First-principles data

formula & symmetry & system & functional & calculated band gap [eV] \\
\hline
trigonal RbLiGeF$_{6}$ & P312, trigonal & (11$\bar{2}$0) face, 10.4 Å thick layer & OFR2 & 3.47 \\
tetragonal Y$_{2}$Re$_{3}$NiSi$_{4}$ (yttrium rhenium nickel silicide) & P$\bar{4}$m2, tetragonal & - & HSE06 & 0.00 \\